Simulation summary

crystal & case & theory & remark & core-level C 1s binding-energy shift (relative to C bonded to 3 H and C in gaseous BEt3) [eV] & initial-state part of the C 1s shift (relative to C bonded to 3 H and C in gaseous BEt3) [eV] & final-state (screening) part of the C 1s shift (relative to C bonded to 3 H and C in gaseous BEt3) [eV] \\
\hline
α-cristobalite SiO2(101) with 4.9 single silanols per nm² & C atom (in C2H5F4W; bonded to 2 H, C and W) of the adsorbed product of the step O-WF5* + BEt3 → O-WEtF4* + BEt2F (earlier: WF6 binds at O-H and loses F as HF), coverage 0.61 per nm² & r2SCAN ΔSCF on r2SCAN+rVV10 geometries & not checked against measurements; the product may have lower forms & -0.32 & 1.12 & -1.44 \\